DFT-r2SCAN gives Ca2PtCu3Sn4 (space group P-4m2) an electric field gradient Vzz at Pt of 1.19 ×10²¹ V/m² and a Pt quadrupolar asymmetry parameter ηQ of 0.00.
DFT-r2SCAN predicts that La8 Pt1 Rh2 Ru1 (space group P2/m) has an electric field gradient Vzz at Pt of 16.4 ×10²¹ V/m² and a Pt quadrupolar asymmetry parameter ηQ of 0.55.
DFT-r2SCAN gives La3Ir2Ga4 (space group C2/m) an electric field gradient Vzz at Ir of 38.2 ×10²¹ V/m², an Ir quadrupolar asymmetry parameter ηQ of 0.60, an absolute value of eQV_zz/h at the iridium nucleus of 755 MHz and a frequency of the uppermost Ir NQR line of 399 MHz.
DFT-r2SCAN gives Zr5Ir (space group C2/m) an electric field gradient Vzz at Ir of -13.2 ×10²¹ V/m², an Ir quadrupolar asymmetry parameter ηQ of 0.43, an absolute value of eQV_zz/h at the iridium nucleus of 259 MHz and a frequency of the uppermost Ir NQR line of 134 MHz.